crystal & symmetry & experiment & theory & heat of formation [eV per atom] \\
\hline
InMg$_{4}$PSe$_{4}$ & Cmc2$_{1}$ & - & r2SCAN+rVV10 & -1.19 \\
Al$_{2}$HfNd & R$\bar{3}$m & - & DFT (r2SCAN) & -0.43 \\
Ca3NbO5 & C2/m & - & DFT (r2SCAN) & -3.04 \\
MgBe2H6 & C2/c & - & r2SCANh & -0.14 \\
MoIrO$_{5}$ & P$\bar{1}$ & - & r2SCAN+rVV10 & -1.58 \\
GaKTe$_{2}$ & Fdd2 & - & r2SCANh & -0.85 \\
orthorhombic CrO3Si & Fmmm & - & r2SCAN+U & -2.57 \\
RuZrCu$_{2}$O$_{6}$ & P2$_{1}$ & - & DFT (r2SCAN) & -1.65 \\
Ru$_{2}$VTa & I4/mmm & - & DFT (PBEsol) & -0.22 \\
IrWO5 & P21 & - & r2SCAN+rVV10 & -1.69 \\
ReCe$_{2}$N$_{3}$ & Immm & - & DFT (r2SCAN) & -1.33 \\
In2SiTe5 & P2221 & - & r2SCAN+rVV10 & -0.28 \\
NiMnCr2O6 & R3 & - & r2SCAN+U & -1.99 \\
GeSiH$_{2}$ & P2$_{1}$3 & - & DFT (r2SCAN) & 0.09 \\
Sr$_{5}$GeAs$_{2}$ & P$\bar{1}$ & - & hybrid DFT (HSE06) & -0.99 \\
Al$_{2}$CoSi & Cmc2$_{1}$ & - & DFT (r2SCAN) & -0.30 \\
IrNi$_{2}$O$_{5}$ & P$\bar{1}$ & - & hybrid DFT (HSE06) & -0.95 \\
V$_{2}$NiO$_{5}$ & P$\bar{1}$ & - & r2SCAN+U & -2.17 \\
Li$_{2}$C$_{2}$O$_{4}$·8H$_{2}$O & P$\bar{1}$ & - & r2SCAN+rVV10 & -1.21 \\
NbCu$_{2}$O$_{3}$ & P1 & - & DFT (r2SCAN) & -1.78 \\
AuNi$_{2}$Fe & Cmcm & - & DFT (r2SCAN) & -0.07 \\
Al$_{2}$FeLu & Cmcm & - & DFT (PBEsol) & -0.36 \\
TaWMn4Al4Si8 & Cmmm & - & DFT (r2SCAN) & -0.27 \\
GeN & P$\bar{1}$ & - & DFT (r2SCAN) & -0.07 \\
MoCuCsS$_{4}$ & I$\bar{4}$ & - & DFT (r2SCAN) & -0.90 \\
InScBa$_{3}$N$_{4}$ & P$\bar{1}$ & - & DFT (r2SCAN) & -0.88 \\
CoO & P42/mnm & CoO (cubic, Fm-3m): formation enthalpy -239.3 kJ/mol (298 K) & r2SCAN+U & -1.20 \\
Pb$_{3}$S & P4/nmm & - & r2SCAN+rVV10 & -0.32 \\
Cr7MnSi16 & P4/mmm & - & DFT (r2SCAN) & -0.25 \\
Zn$_{2}$GeO$_{3}$ & Fm$\bar{3}$c & - & DFT (r2SCAN) & -1.42 \\
Be$_{2}$Nb$_{3}$TiB$_{6}$ & P6/mmm & - & DFT (r2SCAN) & -0.84 \\
AlGaTe$_{2}$ & P2$_{1}$ & - & r2SCANh & -0.51 \\